Calculated properties

Pd6Ag2Ge (space group P-62m), neutral Ag vacancy, 27-atom cell, from the pure elements by HSE06 (remark: doubtful: it includes the strain energy of another functional's geometry) -> formation energy E_f 1.34 eV
δ-Pd2Al3 (space group P-3m1), substitutional Cu on the Al site (Cu_{Al}) (11-fold site), 16.7% Cu-doped by r²SCAN -> lattice parameter a 4.185 Å, unit-cell parameter c 5.175 Å, mean dopant-site bond length (CN = 11) 2.744 Å, atomic volume change ΔΩ/Ω0 -1.222 %
thortveitite-type In2Si2O7, substitutional Mo on the In site (Mo_{In}), on 1 of 6 sublattice sites by PBEsol+DMFT -> largest persistent d-electron local moment in the paramagnet 2.828 Bohr magnetons, highest instantaneous on-site magnetic moment of the d electrons 2.975 Bohr magnetons
δ′-Ti2N, substitutional Sb on the Ti site (Sb_{Ti}), on 1 of 20 sublattice sites by GGA-PBEsol -> near-Fermi-level density of states (DOS, window half-width ≈ 0.4 eV) 0.572 states/eV per atom
PtTe2 (space group P-3m1), B substituting for Pt, 1 in 18 by r²SCAN -> near-Fermi-level density of states (DOS, window half-width ≈ 0.4 eV) 0.341 states/eV per atom
TaNb10(1 1 0) (space group C2/m), 9.6 Å thick film by GGA-PBEsol -> WF 3.63 eV
Rh2B (space group Pnma) by HISS+SOC -> near-Fermi-level density of states (DOS, window half-width ≈ 0.4 eV) 0.467 states/eV per atom
Fe5PtPdNi3 (space group Amm2), (010) surface, 3.6 Å film by HSE06 (remark: doubtful) -> spin polarization near the Fermi level -31.25 %